DFT results

[DFT (r2SCAN)] VMn₃Ru₄ (space group Pmmm, orthorhombic): first-neighbor distance r(V–Ru) = 2.53 Å, first-neighbor distance r(Mn–Ru) = 2.58 Å